Bi3AsTe6 (R3m), holes | r2SCAN with spin–orbit coupling (remark: The undoped crystal's own electrons and holes change the coefficient by 10 μV/K or more up to 10¹⁹ per cm³ at 300 K, up to 10²⁰ at 600 K and up to 10²⁰ at 900 K, and the second set's often at heavier doping and lower temperature too. Those values, of which some even have their sign reversed, hang on the gap, and on giving electrons and holes the same relaxation time. r2SCAN usually makes a gap too narrow. HSE06 gives these bands a gap of 0.07 eV) | maximum PF/τ at 300 K 12 ×10¹⁰ W/(m K² s) | maximum PF/τ at 600 K 19 ×10¹⁰ W/(m K² s)
Cr9Ti4 (R-3m) | r2SCAN with spin–orbit coupling | MAE per unit volume 0.025 MJ/m³ | magnetic anisotropy energy (MAE) 0.0090 meV per magnetic atom